Computed values

Q: What does HSE06 give for a defect pair of S at a substitutional site and S at a substitutional site in c-Si (charge +1, spin 1/2, about D3d symmetry, nucleus: Si with 4 Si at 2.35 to 2.36 Å, 4.51 Å from the atom with the most spin, mean of 6 alike) (remark: probably depends on the cell's size; sensitive to the k-mesh; the isotropic part lacks core polarization)?
A: The Si-29 contact hyperfine constant is -7.87 MHz and the anisotropic HF interaction constant b for ²⁹Si (defined by A∥ = a + 2b) is -0.06 MHz.

Q: What does r2SCAN on HSE06 geometries give for a defect pair of Zr incorporated on the Si sublattice and Ge incorporated on the Si sublattice in quartz (SiO₂) (P3₂21) (charge -1, spin 1/2, about C1 symmetry, nucleus: Si with 4 O at 1.59 to 1.64 Å, 3.08 Å from the atom with the most spin) (remark: a lower, rearranged state exists; the isotropic part lacks core polarization)?
A: The Si-29 contact hyperfine constant is -19.7 MHz and the anisotropic HF interaction constant b for ²⁹Si (defined by A∥ = a + 2b) is -2.30 MHz.

Q: What does HSE06 give for Ca incorporated on the Si sublattice in 4H-SiC (4H polytype, charge 0, spin 1, on the quasi-cubic site of Si, about Cs symmetry, nucleus: Si with 4 C at 1.85 to 1.88 Å, 1.85 Å from the atom with the most spin, mean of 2 alike) (remark: the isotropic part lacks core polarization)?
A: The Si-29 contact hyperfine constant is 13.9 MHz and the anisotropic HF interaction constant b for ²⁹Si (defined by A∥ = a + 2b) is -0.17 MHz.

Task: estimate the PBEsol on HSE06 geometries result for a defect pair of Ti incorporated on the Si sublattice and B incorporated on the Si sublattice in beta-Si₃N₄ (charge 0, spin 1/2, about Cs symmetry, nucleus: Si with 4 N at 1.73 to 1.76 Å, 3.21 Å from the atom with the most spin, mean of 2 alike) (remark: the isotropic part lacks core polarization).
Answer: Si-29 contact hyperfine constant 5.09 MHz and anisotropic HF interaction constant b for ²⁹Si (defined by A∥ = a + 2b) -0.42 MHz